Calculated properties

According to optB88-vdW on rev-vdW-DF2 geometries, an ordered monolayer of the phosphonic acid C18H39O3P (R-PO(OH)2 → RPO3H* + ½ H2, R = octadecyl) on bare Co(0001) (3.17 molecules per nm², 1 per cell) (remark: not checked against measurements; uncertain by about 0.2 μB) has an adsorption-induced change in the spin magnetic moment of the ferromagnetic slab of 0.1 μB per molecule. At the r²SCAN+rVV10 on rev-vdW-DF2 geometries level, an ordered monolayer of the carboxylic acid C13H23F3O2 (R-COOH → RCOO* + ½ H2, R = 12,12,12-trifluorododecyl) on bare Ni(111) (4.81 molecules per nm², 1 per cell) (remark: not checked against measurements; uncertain by about 0.2 μB) shows an adsorption-induced change in the spin magnetic moment of the ferromagnetic slab of 0.0 μB per molecule.